Computed values

crystal & case & functional & remark & result \\
\hline
Si0.5Ge0.5(100)-(2×1), with one H on each dimer atom & surface Ge atom (bonded to H, Si and Ge, and to In of the adsorbate; 0.2 Å above the adsorbate-free surface's top heavy atom; one of 2 alike) beside reacted InMe3 (split into CH3In (on Ge) and 2 × CH3 (on Si)), coverage 0.82 per nm² & r2SCAN on r2SCAN+rVV10 geometries & one random arrangement of the alloy; other products may be lower & ground-state partial charge on Ge from Bader analysis 0.01 e; Bader charge of Ge with the core hole (hole charge included) -0.33 e \\
amorphous In-Ga-Zn oxide (In:Ga:Zn = 3:1:2) & O atom (bonded to 3 In and 1 Zn; 2.86 Å from the defect) at an O vacancy holding one H (charge +1; as H on metal; the missing O was bonded to 3 In and 1 Zn; nearest metals Zn at 1.8 Å, In at 2.1 Å, In at 2.5 Å, In at 2.6 Å and Zn at 3.6 Å) & r²SCAN & such values missed their lab check; a learned potential made the glass & ¹⁷O quadrupolar coupling constant C_Q 4.34 MHz; EFG asymmetry parameter η 0.34 \\
CsCl-type RuAl & gold atom occupying a ruthenium lattice site & PBEsol & not checked against measurements & formation energy relative to the unstrained crystal at -1.5% hydrostatic volume strain 66 meV; formation energy relative to the unstrained crystal at +1.5% hydrostatic volume strain -65 meV; ΔEf at -2% biaxial strain in the (001) plane 104 meV; ΔEf at +2% biaxial strain in the (001) plane -74 meV; change in defect formation energy at -1% strain under uniaxial stress along [100] 17 meV; change in defect formation energy at +1% strain under uniaxial stress along [100] -14 meV \\
amorphous multicomponent oxide with In, Ga and Zn cations in a mole ratio of 3:1:1 & In atom (neighbours O at 2.07, 2.07, 2.16, 2.19 and 2.37 Å; nearest metal In at 3.31 Å; 2.62 Å from the defect) at an O vacancy (charge +1; the missing O was bonded to 4 In; nearest metals In at 2.1 Å, In at 2.2 Å, In at 2.6 Å, In at 2.6 Å and In at 3.7 Å) & HSE06 on r2SCAN geometries & a learned potential made the glass; it may ionize in a larger cell; this form is never the stable one in HSE06 & local s spin magnetization inside the PAW sphere 0.005 electrons; p-orbital spin population in the atom's PAW sphere 0.001 electrons; d-orbital spin population in the atom's PAW sphere 0.001 electrons \\